Calculated properties

[MACE-MPA-0 (machine-learned potential)] Sc2C [R-3m]: formation energy = -0.5 eV per atom